Calculated properties

[HSE12s] NaCl-type neptunium monosulfide, +0.8% biaxial strain in the (001) plane (remark: doubtful: the cells may be in different spin or electronic states, so their differences needn't come from the stated change): average volume per atom = 21.8 Å³ per atom
[DFT (PBEsol)] tetragonal intermetallic Ti6CoZn (I4/mmm): average volume per atom = 15.2 Å³ per atom
[PET-OMat-S (machine-learned potential)] tetragonal intermetallic Ta4RuFe3 (P4/mmm): average volume per atom = 14.9 Å³ per atom
[AM05] rhombohedral sodium silver antimonide (Na3Ag3Sb2) (R-3m): average volume per atom = 25.5 Å³ per atom